Computed values

At the HSE06 level, K2LaNb5O15 [P4/mbm] shows a calculated minimum direct energy gap of 3.69 eV.
At the HSE06 level, Sr3Hf2(CN2)7 [C222_1, no. 20] shows a calculated minimum direct energy gap of 4.23 eV.
At the HSE06 level, Ti2N2IBr [Pmmn, no. 59] shows a calculated minimum direct energy gap of 0.62 eV.
At the HSE06 level, In2SeS [R3m, no. 160] shows a calculated minimum direct energy gap of 1.41 eV.
At the HSE06 level, NaAuO2 (sodium aurate) [C2/m, no. 12] shows a calculated minimum direct energy gap of 3.49 eV and a density of 7.70 g/cm^3.
At the HSE06+D3 level, InAlS3 [P2_1, no. 4] shows a calculated minimum direct energy gap of 3.20 eV, a density of 3.47 g/cm^3 and a signed distance to the hull of all other phases (positive above) of 62 meV per atom.
According to HSE06, BaAgP3O9 [P-6c2] has a calculated minimum direct energy gap of 4.92 eV.
According to PBE0, Ca(OH)F [P2_1/m, no. 11] has a calculated minimum direct energy gap of 7.34 eV and a density of 2.74 g/cm^3.